Calculated properties

According to r2SCAN+rVV10, cubic La3ZrO (lanthanum zirconium oxide) (Pm-3m, #221) has an E_form of -1.17 eV per atom.